Task: estimate the B2GP-PLYP-D3(BJ)//ωB97X-D3(BJ) result for the gas-phase ion-pair formation e⁻ + IMe → C4H5N2⁻ (SMILES C[N+]1=[C-][N]C=C1) + CH3⁺ + e⁻ (parent molecule: 1,3-dimethylimidazol-2-ylidene) (remark: not checked against measurements).
Answer: 0 K thermochemical threshold energy 11.22 eV

Task: estimate the r2SCAN-D4//ωB97X-D3(BJ) result for the reaction CF$_3$CF$_2$CH$_3$(g) + e⁻ → CH$_3$CF$_2$(g) + CF$_3$⁻(g) (parent molecule: 1,1,1,2,2-pentafluoropropane) (remark: not checked against measurements).
Answer: 0 K thermochemical threshold energy 2.22 eV

Task: estimate the B2GP-PLYP-D3(BJ)//ωB97X-D3(BJ) result for the gas-phase dissociative electron attachment e⁻ + InBr3(py) → InBr2(py)⁻ (as loosely held pieces) + Br (py: pyridine) (remark: not checked against measurements).
Answer: 0 K thermochemical threshold energy 0.77 eV

Q: What does B2GP-PLYP-D3(BJ)//ωB97X-D3(BJ) give for the gas-phase dissociative ionization e⁻ + Hf(MeCp)2Me → Hf(MeCp)2⁺ + CH3 + 2 e⁻ (remark: not checked against measurements)?
A: The 0 K thermochemical threshold energy is 8.39 eV.

Q: What does PBE0-D3(BJ)//ωB97X-D3(BJ) give for the gas-phase ion-pair formation e⁻ + Si(allyl)H3 → Si(allyl)H2⁺ + H⁻ + e⁻ (remark: not checked against measurements)?
A: The 0 K thermochemical threshold energy is 9.60 eV.

Q: What does PBE0-D3(BJ)//ωB97X-D3(BJ) give for the gas-phase ion-pair formation e⁻ + NEtMe → CH3NCHCH3⁺ + H⁻ + e⁻ (parent molecule: ethylmethylaminyl radical) (remark: not checked against measurements)?
A: The 0 K thermochemical threshold energy is 9.26 eV.

Task: estimate the PBE0-D3(BJ)//ωB97X-D3(BJ) result for the gas-phase dissociative ionization e⁻ + InFI → InI + F⁺ + 2 e⁻ (remark: not checked against measurements).
Answer: 0 K thermochemical threshold energy 20.27 eV

Q: What does PBE0-D3(BJ)//ωB97X-D3(BJ) give for the gas-phase dissociative ionization e⁻ + Se(OEt) → Se + OEt⁺ (rearranged) + 2 e⁻ (remark: not checked against measurements)?
A: The 0 K thermochemical threshold energy is 8.72 eV.

Q: What does PBE0-D3(BJ)//ωB97X-D3(BJ) give for the gas-phase dissociative electron attachment e⁻ + SeH(OtBu) → Se(OtBu)⁻ + H (remark: not checked against measurements)?
A: The 0 K thermochemical threshold energy is 1.13 eV.

Task: estimate the CCSD(T)//ωB97X-D3(BJ) result for the gas-phase dissociative electron attachment e⁻ + GaMe3(C2H4) → GaMe3⁻ + C2H4 (remark: not checked against measurements).
Answer: 0 K thermochemical threshold energy 0.33 eV

Q: What does PBE0-D3(BJ)//ωB97X-D3(BJ) give for the gas-phase dissociative electron attachment e⁻ + InCl2(NHtBu) → InCl2⁻ + NHtBu (remark: not checked against measurements)?
A: The 0 K thermochemical threshold energy is -0.63 eV.

Q: What does r2SCAN-D4//ωB97X-D3(BJ) give for the gas-phase ion-pair formation e⁻ + Hf(NMe2)2(OH)2 → Hf(NMe2)(OH)2⁺ + NMe2⁻ + e⁻ (remark: not checked against measurements)?
A: The 0 K thermochemical threshold energy is 9.31 eV.

Q: What does PBE0-D3(BJ)//ωB97X-D3(BJ) give for the gas-phase dissociative ionization e⁻ + AsH2(SMe) → AsH2⁺ + SMe + 2 e⁻ (remark: not checked against measurements)?
A: The 0 K thermochemical threshold energy is 11.94 eV.

Task: estimate the CCSD(T)//ωB97X-D3(BJ) result for the gas-phase electron-impact dissociative ionization e + AsF$_2$Br → AsFBr⁺ + F + 2e (remark: not checked against measurements).
Answer: 0 K thermochemical threshold energy 13.37 eV

Q: What does ωB97M-V//ωB97X-D3(BJ) give for the SnCl(C$_2$H$_4$) + Cl⁺ + 2e⁻ channel in the electron ionization of gas-phase SnCl$_2$(C$_2$H$_4$) (remark: not checked against measurements)?
A: The 0 K thermochemical threshold energy is 16.77 eV.

Task: estimate the PBE0-D3(BJ)//ωB97X-D3(BJ) result for the gas-phase dissociative ionization e⁻ + ZnMeI → ZnMe + I⁺ + 2 e⁻ (remark: not checked against measurements).
Answer: 0 K thermochemical threshold energy 13.82 eV

Q: What does r2SCAN-D4//ωB97X-D3(BJ) give for the ZnCl + Br⁺ + 2e⁻ channel in the electron ionization of gas-phase ZnClBr (remark: not checked against measurements)?
A: The 0 K thermochemical threshold energy is 15.67 eV.

Q: What does r2SCAN-D4//ωB97X-D3(BJ) give for the gas-phase dissociative electron attachment e⁻ + MeOH → OCH3 + H⁻ (parent molecule: methanol) (remark: not checked against measurements)?
A: The 0 K thermochemical threshold energy is 3.47 eV.

Task: estimate the CCSD(T)//ωB97X-D3(BJ) result for the gas-phase ion-pair formation e⁻ + InMe2Cl → InMeCl⁺ + CH3⁻ + e⁻ (remark: not checked against measurements).
Answer: 0 K thermochemical threshold energy 9.58 eV

Q: What does r2SCAN-D4//ωB97X-D3(BJ) give for the polar dissociation of an isolated GeI$_4$ molecule to GeI$_3$⁺ and I⁻ by electron impact (remark: not checked against measurements)?
A: The 0 K thermochemical threshold energy is 6.83 eV.

Task: estimate the PBE0-D3(BJ)//ωB97X-D3(BJ) result for the gas-phase dissociative ionization e⁻ + SiCl(NMe2)3 → Si(NMe2)3⁺ + Cl + 2 e⁻ (remark: not checked against measurements).
Answer: 0 K thermochemical threshold energy 9.97 eV

Q: What does r2SCAN-D4//ωB97X-D3(BJ) give for the gas-phase dissociative electron attachment e⁻ + MoCl3(NCMe) → MoCl2(NCMe)⁻ + Cl (NCMe: acetonitrile) (remark: not checked against measurements; a ground state's spin is unsure)?
A: The 0 K thermochemical threshold energy is 1.37 eV.

Q: What does PBE0-D3(BJ)//ωB97X-D3(BJ) give for the Ru(NH2)⁺ + F + 2e⁻ channel in electron ionization of gaseous RuF(NH2) (remark: not checked against measurements)?
A: The 0 K thermochemical threshold energy is 12.19 eV.

Q: What does B2GP-PLYP-D3(BJ)//ωB97X-D3(BJ) give for the Ta(OH) + Cl⁺ + 2e⁻ channel in the electron ionization of gas-phase TaCl(OH) (remark: not checked against measurements; a ground state's spin is unsure; spin-contaminated)?
A: The 0 K thermochemical threshold energy is 18.14 eV.

Q: What does ωB97M-V//ωB97X-D3(BJ) give for the gas-phase ion-pair process e⁻ + CoF(NH$_2$) → CoF⁺ + NH$_2$⁻ + e⁻ (remark: not checked against measurements)?
A: The 0 K thermochemical threshold energy is 11.48 eV.

Task: estimate the r2SCAN-D4//ωB97X-D3(BJ) result for the gas-phase DEA reaction Co(O)H$_2$ + e⁻ → CoH$_2$⁻ + O (remark: not checked against measurements; the double hybrid and the other functionals disagree; a species has a lower, rearranged form; the neutral has a lower form).
Answer: 0 K thermochemical threshold energy 2.34 eV

Q: What does r2SCAN-D4//ωB97X-D3(BJ) give for the gas-phase dissociative electron attachment e⁻ + SnH3(NHtBu) → SnH2(NHtBu)⁻ + H (remark: not checked against measurements)?
A: The 0 K thermochemical threshold energy is 1.11 eV.

Task: estimate the r2SCAN-D4//ωB97X-D3(BJ) result for the gas-phase ion-pair formation e⁻ + MoCp(NH2)2 → MoCp(NH2)⁺ + NH2⁻ + e⁻ (remark: not checked against measurements; a ground state's spin is unsure).
Answer: 0 K thermochemical threshold energy 8.52 eV

Q: What does ωB97M-V//ωB97X-D3(BJ) give for the electron-induced breakup of a free SnClI$_2$ molecule into structurally rearranged SnI$_2$⁺, a neutral chlorine atom and 2 outgoing electrons (remark: not checked against measurements)?
A: The 0 K thermochemical threshold energy is 10.88 eV.

Q: What does r2SCAN-D4//ωB97X-D3(BJ) give for dissociative ionization of gas-phase CH$_2$=CF by electron impact to give H⁺ + C$_2$HF + 2e⁻ (parent molecule: 1-fluorovinyl radical) (remark: not checked against measurements)?
A: The 0 K thermochemical threshold energy is 16.07 eV.

Q: What does r2SCAN-D4//ωB97X-D3(BJ) give for the gas-phase ion-pair formation e⁻ + MoCp(allyl) → Mo(allyl)⁺ + Cp⁻ + e⁻ (remark: not checked against measurements; a ground state's spin is unsure)?
A: The 0 K thermochemical threshold energy is 8.34 eV.

Task: estimate the PBE0-D3(BJ)//ωB97X-D3(BJ) result for the gas-phase dissociative ionization e⁻ + BH2(OSiMe3) → BH(OSiMe3) + H⁺ + 2 e⁻ (remark: not checked against measurements).
Answer: 0 K thermochemical threshold energy 17.80 eV